formula & space group & functional & remark & mixing energy relative to KCaAs and KCaP in the P4/nmm structure [meV per atom] \\
\hline
K$_{4}$Ca$_{4}$AsP$_{3}$ & I4mm, No. 107 & LDA & doubtful: it includes the strain energy of another functional's geometry & 0.677 \\